Calculated properties

rVV10 gives N$_\text{O}$ in molybdenum trichloride oxide (MoOCl$_{3}$) (space group No. 5) (substituted fraction x = 1/6) a ΔE$_{sub}$ of 2.74 eV.
r²SCAN+D3(BJ)-ATM predicts that neutral V$_\text{Pd}$ (site 5 of 7) in Pd$_{13}$In$_{3}$ (space group No. 38) (32-atom supercell) has a DOS within ~0.4 eV of E$_{F}$ of 0.734 states/eV per atom.
HISS predicts that the (11-20) surface of PdNiAuIn2 (space group P3m1) (6.5 Å film) has a calculated bandgap energy of 0.00 eV.
DFT (PBEsol) predicts that NbWCo$_{4}$ (space group No. 216) (remark: doubtful: the cell and its end members may not have kept one structure) has a ΔH$_{mix}$ relative to NbCo$_{2}$ (Fd-3m) and WCo$_{2}$ (Fd-3m) of 16.06 meV/atom.